First-principles data

Compound; Space group; System; Method; Remark; Energy of formation [eV]
Pt5AgZn6; Cmmm; neutral Pt-site vacancy (site 3 of 3), 36-atom supercell, referenced to the pure elements; rev-vdW-DF2; doubtful: it includes the strain energy of another functional's geometry; 1.28
AgCu2; Cm; neutral Ag-site vacancy (site 1 of 3), in the copper-rich limit, using a cell of 36 atoms; r²SCAN+D3(BJ); -; 1.29